Within r²SCAN, CrGe₃ (space group P6/mmm, #191) is found to have a density of 5.73 g/cm^3, a ΔE vs. competing phases of 148 meV atom⁻¹, a cohesive energy of 3.64 eV/atom and an electronic density of states at the Fermi level N(E_F) of 0.17 per eV per atom.
Within r²SCAN, BaSr2Be6As6 (space group P-31m) is found to have a density of 4.59 g/cm^3 and a cohesive energy of 3.74 eV/atom.
ordered Hf₀.₅Zr₁.₅C (space group P-3m1, #164) was studied in r²SCAN, where its density equals 7.69 g/cm^3, its ΔE vs. competing phases equals 53 meV atom⁻¹, its cohesive energy equals 7.14 eV/atom and its electronic density of states at the Fermi level N(E_F) equals 0.55 per eV per atom.
WP₂Se₇ (space group P1, #1) was studied in r²SCAN+rVV10, where its density equals 5.16 g/cm^3, its ΔE vs. competing phases equals 55 meV atom⁻¹ and its cohesive energy equals 3.61 eV/atom.